formula & symmetry & case & method & remark & result \\
\hline
orthorhombic ordered Ba$_{0.5}$Ca$_{0.5}$Ga$_{2}$O$_{4}$ & Imm2, No. 44 & electrons as charge carriers & r2SCAN + spin-orbit coupling & - & thermopower at 900 K for a doping level of 1e+18 cm⁻³ -511 uV/K; thermopower at 900 K for a doping level of 1e+19 cm⁻³ -315 uV/K; thermopower at 900 K for a doping level of 1e+20 cm⁻³ -138 uV/K \\
TlSe-type InSe$_{2}$Tl & - & electrons as charge carriers & HSE06 + spin-orbit coupling & - & thermopower at 900 K for a doping level of 1e+18 cm⁻³ -516 uV/K; thermopower at 900 K for a doping level of 1e+19 cm⁻³ -351 uV/K; thermopower at 900 K for a doping level of 1e+20 cm⁻³ -174 uV/K \\
cuprite Cu$_{2}$O & - & holes in the valence band & HSE06 + spin-orbit coupling & - & thermopower at 900 K for a doping level of 1e+18 cm⁻³ 790 uV/K; thermopower at 900 K for a doping level of 1e+19 cm⁻³ 593 uV/K; thermopower at 900 K for a doping level of 1e+20 cm⁻³ 400 uV/K; thermopower at 900 K for a doping level of 1e+21 cm⁻³ 229 uV/K \\
orthorhombic F$_{2}$Zn & Pbcn, No. 60 & holes in the valence band & r2SCAN + spin-orbit coupling & - & thermopower at 900 K for a doping level of 1e+18 cm⁻³ 940 uV/K; thermopower at 900 K for a doping level of 1e+19 cm⁻³ 742 uV/K; thermopower at 900 K for a doping level of 1e+20 cm⁻³ 543 uV/K; thermopower at 900 K for a doping level of 1e+21 cm⁻³ 344 uV/K \\
cubic Br$_{6}$Rb$_{2}$Sn & - & holes in the valence band & r2SCAN + spin-orbit coupling & - & thermopower at 900 K for a doping level of 1e+18 cm⁻³ 769 uV/K; thermopower at 900 K for a doping level of 1e+19 cm⁻³ 572 uV/K; thermopower at 900 K for a doping level of 1e+20 cm⁻³ 374 uV/K; thermopower at 900 K for a doping level of 1e+21 cm⁻³ 182 uV/K \\
rocksalt BrRb & Fm$\bar{3}$m, No. 225 & electrons as charge carriers & HSE06 + spin-orbit coupling & - & thermopower at 900 K for a doping level of 1e+18 cm⁻³ -511 uV/K; thermopower at 900 K for a doping level of 1e+19 cm⁻³ -315 uV/K; thermopower at 900 K for a doping level of 1e+20 cm⁻³ -138 uV/K \\
rhombohedral ErNaS$_{2}$ & R$\bar{3}$m, No. 166 & electrons as charge carriers & HSE06 & - & thermopower at 900 K for a doping level of 1e+18 cm⁻³ -675 uV/K; thermopower at 900 K for a doping level of 1e+19 cm⁻³ -477 uV/K; thermopower at 900 K for a doping level of 1e+20 cm⁻³ -282 uV/K; thermopower at 900 K for a doping level of 1e+21 cm⁻³ -115 uV/K \\
monoclinic AgF$_{4}$In & P2$_{1}$/c, No. 14 & electrons as charge carriers & r2SCAN + spin-orbit coupling & - & thermopower at 900 K for a doping level of 1e+18 cm⁻³ -535 uV/K; thermopower at 900 K for a doping level of 1e+19 cm⁻³ -343 uV/K; thermopower at 900 K for a doping level of 1e+20 cm⁻³ -160 uV/K \\
monoclinic RbSc$_{5}$Te$_{8}$ & C2/m, No. 12 & electrons as charge carriers & r2SCAN + spin-orbit coupling & The undoped crystal's own electrons and holes change the coefficient by 10 μV/K or more up to 10¹⁹ per cm³ at 600 K and up to 10²⁰ at 900 K, and the second set's often at heavier doping and lower temperature too. Those values, of which some even have their sign reversed, hang on the gap, and on giving electrons and holes the same relaxation time. r2SCAN usually makes a gap too narrow. HSE06 gives these bands a gap of 0.71 eV & thermopower at 900 K for a doping level of 1e+18 cm⁻³ 87 uV/K; thermopower at 900 K for a doping level of 1e+19 cm⁻³ -17 uV/K; thermopower at 900 K for a doping level of 1e+20 cm⁻³ -273 uV/K; thermopower at 900 K for a doping level of 1e+21 cm⁻³ -117 uV/K \\
monoclinic AgAuBaSiTe$_{4}$ & C2, No. 5 & holes in the valence band & HSE06 + spin-orbit coupling & - & thermopower at 900 K for a doping level of 1e+18 cm⁻³ 98 uV/K; thermopower at 900 K for a doping level of 1e+19 cm⁻³ 280 uV/K; thermopower at 900 K for a doping level of 1e+20 cm⁻³ 144 uV/K \\
tetragonal HfPd$_{4}$Sb$_{4}$Zr$_{2}$ & I$\bar{4}$2m, No. 121 & electrons as charge carriers & HSE06 + spin-orbit coupling & - & thermopower at 900 K for a doping level of 1e+18 cm⁻³ -348 uV/K; thermopower at 900 K for a doping level of 1e+19 cm⁻³ -437 uV/K; thermopower at 900 K for a doping level of 1e+20 cm⁻³ -270 uV/K; thermopower at 900 K for a doping level of 1e+21 cm⁻³ -126 uV/K \\
rhombohedral CCaN$_{2}$ & R$\bar{3}$m, No. 166 & electrons as charge carriers & HSE06 + spin-orbit coupling & - & thermopower at 900 K for a doping level of 1e+18 cm⁻³ -581 uV/K; thermopower at 900 K for a doping level of 1e+19 cm⁻³ -384 uV/K; thermopower at 900 K for a doping level of 1e+20 cm⁻³ -199 uV/K; thermopower at 900 K for a doping level of 1e+21 cm⁻³ -100 uV/K \\